DFT results

| Formula | Case | Theory | Remark | Electron-impact ionisation rate coefficient for Maxwellian electrons at kT = 2 eV [m³/s] | Electron-impact ionisation rate coefficient for Maxwellian electrons at kT = 3 eV [m³/s] | Electron-impact ionisation rate coefficient for Maxwellian electrons at kT = 5 eV [m³/s] | Electron-impact ionisation rate coefficient for Maxwellian electrons at kT = 10 eV [m³/s] |
|---|---|---|---|---|---|---|---|
| gaseous Ti(NCO)(OMe)3 | name: (isocyanato)trimethoxotitanium | binary-encounter-Bethe (BEB) theory on Hartree-Fock orbitals with an ωB97M-V threshold | not checked against measurements; Hartree-Fock's electronic state may differ from DFT's | 2.7e-16 | 2.5e-15 | 1.8e-14 | 1.1e-13 |
| gaseous Ru(CO)3(tBu-dad) | name: tricarbonyl(1,4-di-tert-butyl-1,4-diazabutadiene)ruthenium | binary-encounter-Bethe (BEB) theory on Hartree-Fock orbitals with an ωB97M-V threshold | not checked against measurements; Hartree-Fock's electronic state may differ from DFT's | 1.3e-15 | 7.9e-15 | 4.7e-14 | 2.5e-13 |
| gaseous Ru(EtCp)Et | name: ethyl(ethylcyclopentadienyl)ruthenium | binary-encounter-Bethe (BEB) theory on Hartree-Fock orbitals with an ωB97M-V threshold | not checked against measurements; Hartree-Fock's electronic state may differ from DFT's | 1.6e-15 | 8.8e-15 | 4.5e-14 | 2.1e-13 |
| gaseous SbCl2 | name: antimony dichloride | binary-encounter-Bethe (BEB) theory on Hartree-Fock orbitals with an ωB97M-V threshold | not checked against measurements | 3.9e-16 | 2.8e-15 | 1.7e-14 | 8.2e-14 |
| gaseous AlH(NEtMe2) | name: (ethyldimethylamine)hydridoaluminium | binary-encounter-Bethe (BEB) theory on Hartree-Fock orbitals with an ωB97M-V threshold | not checked against measurements | 2.5e-15 | 1e-14 | 4e-14 | 1.5e-13 |
| gaseous BiPh2 | name: diphenylbismuth | binary-encounter-Bethe (BEB) theory on Hartree-Fock orbitals with an ωB97M-V threshold | not checked against measurements | 1.7e-15 | 9.9e-15 | 5.1e-14 | 2.3e-13 |
| gaseous MoPhCl5 | name: pentachloro(phenyl)molybdenum | binary-encounter-Bethe (BEB) theory on Hartree-Fock orbitals with an ωB97M-V threshold | not checked against measurements; Hartree-Fock's electronic state may differ from DFT's | 6.3e-16 | 5.5e-15 | 3.8e-14 | 2.1e-13 |
| gaseous BCl2(OPh) | name: dichloro(phenoxy)borane | binary-encounter-Bethe (BEB) theory on Hartree-Fock orbitals with an ωB97M-V threshold | not checked against measurements | 4.7e-16 | 3.7e-15 | 2.4e-14 | 1.3e-13 |
| gaseous BCl2(NMe2) | name: dichloro(dimethylamino)borane | binary-encounter-Bethe (BEB) theory on Hartree-Fock orbitals with an ωB97M-V threshold | not checked against measurements | 2.6e-16 | 2.3e-15 | 1.7e-14 | 9.6e-14 |
| gaseous P2H4 | name: diphosphane | binary-encounter-Bethe (BEB) theory on Hartree-Fock orbitals with an ωB97M-V threshold | not checked against measurements | 3.5e-16 | 2.7e-15 | 1.6e-14 | 7.3e-14 |
| gaseous RuClBr | name: bromochlororuthenium | binary-encounter-Bethe (BEB) theory on Hartree-Fock orbitals with an ωB97M-V threshold | not checked against measurements; Hartree-Fock's electronic state may differ from DFT's | 3e-16 | 2.7e-15 | 1.7e-14 | 8.7e-14 |
| gaseous Sn(O2CH)2 | name: bis(formato)tin | binary-encounter-Bethe (BEB) theory on Hartree-Fock orbitals with an ωB97M-V threshold | not checked against measurements | 2e-16 | 1.7e-15 | 1.2e-14 | 6.8e-14 |
| gaseous NClBr | name: bromochloronitrogen | binary-encounter-Bethe (BEB) theory on Hartree-Fock orbitals with an ωB97M-V threshold | not checked against measurements | 2.1e-16 | 1.8e-15 | 1.2e-14 | 6e-14 |
| gaseous H3PO4 | name: phosphoric acid | binary-encounter-Bethe (BEB) theory on Hartree-Fock orbitals with an ωB97M-V threshold | not checked against measurements | 7.2e-17 | 7.7e-16 | 6.5e-15 | 4.3e-14 |
| gaseous CHF=CH | name: 2-fluorovinyl radical | binary-encounter-Bethe (BEB) theory on Hartree-Fock orbitals with an ωB97M-V threshold | not checked against measurements | 7.1e-17 | 6.4e-16 | 4.7e-15 | 2.8e-14 |
| gaseous AlHCl2 | name: dichlorohydridoaluminium | binary-encounter-Bethe (BEB) theory on Hartree-Fock orbitals with an ωB97M-V threshold | not checked against measurements | 1.4e-16 | 1.5e-15 | 1.2e-14 | 6.6e-14 |
| gaseous Ga(EtCp)Me2 | name: (ethylcyclopentadienyl)dimethylgallium | binary-encounter-Bethe (BEB) theory on Hartree-Fock orbitals with an ωB97M-V threshold | not checked against measurements | 9.8e-16 | 6.3e-15 | 3.6e-14 | 1.8e-13 |
| gaseous TiCl3(SMe) | name: trichloro(methanethiolato)titanium | binary-encounter-Bethe (BEB) theory on Hartree-Fock orbitals with an ωB97M-V threshold | not checked against measurements; Hartree-Fock's electronic state may differ from DFT's | 3.2e-16 | 3e-15 | 2.2e-14 | 1.2e-13 |
| gaseous NBr3 | name: nitrogen tribromide | binary-encounter-Bethe (BEB) theory on Hartree-Fock orbitals with an ωB97M-V threshold | not checked against measurements | 3.7e-16 | 3.1e-15 | 2e-14 | 1e-13 |
| gaseous ReO3Br | name: bromotrioxorhenium | binary-encounter-Bethe (BEB) theory on Hartree-Fock orbitals with an ωB97M-V threshold | not checked against measurements; Hartree-Fock's electronic state may differ from DFT's | 9.6e-17 | 1.1e-15 | 9.3e-15 | 5.8e-14 |
| gaseous MoF4Cl2 | name: dichlorotetrafluoromolybdenum | binary-encounter-Bethe (BEB) theory on Hartree-Fock orbitals with an ωB97M-V threshold | not checked against measurements; Hartree-Fock's electronic state may differ from DFT's | 8.3e-17 | 1e-15 | 9.1e-15 | 6.2e-14 |
| gaseous AsBr | name: arsenic monobromide | binary-encounter-Bethe (BEB) theory on Hartree-Fock orbitals with an ωB97M-V threshold | not checked against measurements | 4.7e-16 | 3.2e-15 | 1.7e-14 | 7.3e-14 |
| gaseous HfCp(OMe)2 | name: (cyclopentadienyl)dimethoxohafnium | binary-encounter-Bethe (BEB) theory on Hartree-Fock orbitals with an ωB97M-V threshold | not checked against measurements; Hartree-Fock's electronic state may differ from DFT's | 1.9e-15 | 8.8e-15 | 4e-14 | 1.8e-13 |
| gaseous Fe(OAc)2 | name: bis(acetato)iron | binary-encounter-Bethe (BEB) theory on Hartree-Fock orbitals with an ωB97M-V threshold | not checked against measurements; Hartree-Fock's electronic state may differ from DFT's | 1.3e-16 | 1.4e-15 | 1.2e-14 | 8.1e-14 |